DFT results

GaCu2S2Br (I-4m2, tetragonal), gap: HSE06, wavelength: 589, thickness: 500 by an independent-particle absorption spectrum with spin-orbit coupling (PBE, with HSE06's shift) -> calculated absorption onset relative to the band gap with spin–orbit coupling 0.01 eV, polarization-dependent absorption edge shift including spin-orbit effects 0.28 eV, optical absorption coefficient at 589 nm including spin-orbit coupling 3.97 per μm, maximum theoretical photovoltaic efficiency of a 500 nm thick absorber layer including spin-orbit coupling 28.7 %, n(589 nm) with SOC 2.79, birefringence Δn at 589 nm including spin-orbit coupling 0.375
CuKTe (P63/mmc, hexagonal), gap: HSE06, wavelength: 589, thickness: 500 by an independent-particle absorption spectrum with spin-orbit coupling (r2SCAN, with HSE06's shift) -> calculated absorption onset relative to the band gap with spin–orbit coupling 0.13 eV, n(589 nm) with SOC 2.85, birefringence Δn at 589 nm including spin-orbit coupling 0.924